Calculations on monoclinic TaTi2Se6 (space group C2/m, No. 12) ((001)-plane biaxial strain: -3.6%, cell clamped out of plane) with r2SCAN+D3(BJ) yield an electronic density of states near the Fermi level (within about 0.2 eV) of 0.381 states/eV per atom, an E(ε) − E(0) of 20.60 meV atom⁻¹ and a mean biaxial stress (tension positive) of -4.485 GPa.